Calculated properties

At the DFT-r2SCAN level, B dopant at an N lattice site, cation-plane coherent TB on (111), in cubic HfN [Fm-3m, #225] shows a Bader charge of B at the site nearest the fault plane of -2.20 e, a d<sub>NN</sub>(B), site closest to fault plane of 2.233 Å, a QTAIM charge of B at a site remote from the fault of -2.28 e, a d<sub>NN</sub>(B) far from the fault of 2.253 Å and a relaxation volume far from the fault of 4.5 Å^3.